First-principles data

We ran HSE06 hybrid DFT on a Si dangling bond (backed by three Si, a centre of the Pb family) with added Cl near the interface of SiO$_2$/Si$_{0.75}$Ge$_{0.25}$(110) strained to Si (distance from interface 1 into the Si$_{0.75}$Ge$_{0.25}$: 1.0 Å) (remark: one site in one model; shallow levels aren't counted; a lower structure may be missing) and found that its q (E$_{VBM}$ ≤ E$_F$ ≤ E$_{CBM}$, Si$_{0.75}$Ge$_{0.25}$) is 0.00 e.